Calculated properties

* NiCu5Al4 (P3m1), Sn at the Al position (Sn_Al) (site 1 of 4), 8.33% Sn doping: r2SCAN spin polarisation near the Fermi level -20.93 %, largest atomic spin magnetic moment 0.531 μB
* TaCo3 (P63/mmc), (0001)-oriented surface, 10.3 Å thick layer: HSE06 calculated band gap 0.00 eV
* barium yttrium oxide (Cmcm), La at the Ba position (La_Ba), 1/4 substitution: WC (remark: doubtful: it includes the strain energy of another functional's geometry) substitution energy E_sub -0.39 eV
* SbP (P-1), sheet, 4 layers: rVV10 (remark: doubtful) workfunction 4.58 eV
* Sr4O2TeSe (Amm2): GAM E_f -1.86 eV/atom
* Sc4SiSe3 (I4/mmm): BEEF-vdW density of states within about 0.2 eV of the Fermi energy 0.430 states/eV per atom
* LiCO2 (P21/c), N at the C position (N_C), 1/8 substitution: HSE06 (remark: doubtful) calculated widest band gap in the vicinity of the Fermi level 2.509 eV
* V4Fe5Ga (P4/mmm): PBEsol transverse elastic wave velocity in the polycrystal 3.177 km s⁻¹, elastic Debye temperature θD 472.1 K
* VCo8 (I4/mmm), (110)-oriented surface, 10.4 Å thick layer: r2SCAN (remark: doubtful) surface energy 2.48 J m-2
* IrNiCuAl (F-43m): HSE06 calculated band gap 0.00 eV
* ZnAl2SeTe3 (P1): r2SCAN+D3(BJ) calculated widest band gap in the vicinity of the Fermi level 2.066 eV, calculated occupied-unoccupied gap 2.066 eV
* AcMnOTe2 (C2/m), neutral vacancy on the O sublattice (V_O), simulation box of 30 atoms: SOGGA (remark: not the ground state) density of states within about 0.4 eV of the Fermi energy 0.382 states/eV per atom, spin polarisation near the Fermi level 10.09 %, total spin moment ms of the cell 24.66 μB, largest atomic spin magnetic moment 4.064 μB
* LaAu2ZnGa (F222): HSE06 V/N 21.3 Å³ per atom
* In3Al2Sb5 (R3m), (11-20)-oriented surface, 6.8 Å thick layer: PBEsol CBM depth below vacuum 4.65 eV
* CaCoGa4 (P21/m), Ni substituting for Co, 1 in 4: HISS density of states within about 0.4 eV of the Fermi energy 0.308 states/eV per atom
* Ni4Zn (R-3m), neutral vacancy on the Zn sublattice (V_Zn), simulation box of 35 atoms: SOGGA11 density of states within about 0.4 eV of the Fermi energy 1.428 states/eV per atom, spin polarisation near the Fermi level -40.12 %, total spin moment ms of the cell 11.38 μB, largest atomic spin magnetic moment 0.575 μB
* Ag2HgSiSe2Te2 (C2), neutral Ag interstitial, 32-atom cell: HSE06 calculated widest band gap in the vicinity of the Fermi level 0.607 eV, calculated occupied-unoccupied gap 0.000 eV
* ZrTi3Si4O16 (C2): MACE-MPA-0+D3(BJ) (machine-learned potential) bulk modulus B 203 GPa
* BaHfAu2Ga2 (P-6m2), (11-20)-oriented surface, 4.4 Å thick layer: HISS+SOC (remark: doubtful: it includes the strain energy of another functional's geometry) surface energy 1.24 J m-2
* Ba2SrO3 (Fddd): vdW-DF-cx (remark: doubtful: it includes the strain energy of another functional's geometry) E_f -3.00 eV/atom
* FrLuO2 (P63/mmc), neutral vacancy on the Fr sublattice (V_Fr), simulation box of 32 atoms: HSE06 (remark: doubtful: the cell's symmetry or starting geometry may have kept it from a lower structure) calculated widest band gap in the vicinity of the Fermi level 3.800 eV, calculated occupied-unoccupied gap 0.000 eV, total spin moment ms of the cell 0.500 μB, largest atomic spin magnetic moment 0.042 μB
* SrCaMo2O8 (I-4m2), neutral native Sr interstitial (Sr_i), relative to the pure elements, supercell of 36 atoms: optB88-vdW (remark: doubtful: it includes the strain energy of another functional's geometry) energy of formation -0.19 eV
* Sc4IrCu2Al (R-3m): PET-MAD-S 1.6 (machine-learned potential) (remark: without LO-TO splitting) ω_max(Γ) 300 1/cm
* Y2Ni8InSnAl4 (C2/m): PBEsol (remark: doubtful: the k-mesh, or the interpolation on it, may be too coarse) unit-cell parameter b 4.062 Å, unit-cell parameter c 7.064 Å